First-principles data

* tetragonal SrTa7O9 (space group P4/mmm): the Boltzmann equation for a metal (on r2SCAN's electron-phonon coupling, with PBEsol's spin-orbit correction) r2SCAN electron mean free path at 300 K, including any spin-orbit correction 7.1 nm, resistivity due to electron-phonon scattering at 300 K 47.25 μΩ·cm, r2SCAN resistivity of a square wire of width 8 nm at 300 K, including any spin-orbit correction 58.4 μΩ·cm, Drude momentum relaxation time of electrons at 300 K in r2SCAN, with any spin-orbit coupling correction included 13.4 fs, resistivity anisotropy ρ_max/ρ_min (r2SCAN, with any spin-orbit correction) 8.48, r2SCAN electron-phonon resistivity at 300 K in the lowest-resistivity direction, including any SOC correction 33.36 μΩ·cm
* monoclinic calcium dialuminate (CaAl4O7) (space group C2/c): DFT-r2SCAN a-axis lattice thermal conductivity at 600 K (r2SCAN, phonon BTE) 4.66 W/m-K, r2SCAN lattice thermal conductivity κ_L in the b direction at 600 K from the phonon Boltzmann equation 4.24 W/m-K, lattice thermal conductivity along the c axis at 600 K (BTE, r2SCAN) 6.32 W/m-K, phonon MFP at 50% of cumulative κ_L at 600 K from the Boltzmann transport equation with r2SCAN 13.9 nm, isotopically pure average lattice thermal conductivity at 600 K (r2SCAN, BTE) 5.14 W/m-K, τ_4ph⁻¹/τ_tot⁻¹ for heat-carrying modes (r2SCAN-BTE, T = 600 K) 12.9 %
* orthorhombic Mg2AsN3 (space group Cmc21): DFT-HSE06 calculated minimum direct band gap 4.05 eV
* trigonal SbTe2Se6 (space group P-31m): r2SCAN+rVV10 total magnetic moment per atom 0.00 μB per atom